Calculated properties

According to r2SCAN molecular dynamics, the recoil ejection of SiI from the surface of Si(100)-(2×1), with one H on each dimer atom, then modified (H replaced by I: 0.8 per nm²) (kick along the outward normal to the group SiI as a whole, which has 3 Si-Si bonds to the surface and whose Si lies 2.29 Å below the highest atom, 1.18 nm² cell at 0 K, one trajectory after a recoil of 33.0 eV) has a restoring force on SiI at 8.33 fs of 3.35 eV/Å, a restoring force on SiI at 16.8 fs of 4.50 eV/Å, a restoring force on SiI at 25.36 fs of 3.30 eV/Å, a restoring force on SiI at 34.02 fs of 2.27 eV/Å, a restoring force on SiI at 42.8 fs of 1.80 eV/Å and a restoring force on SiI at 51.72 fs of 1.67 eV/Å.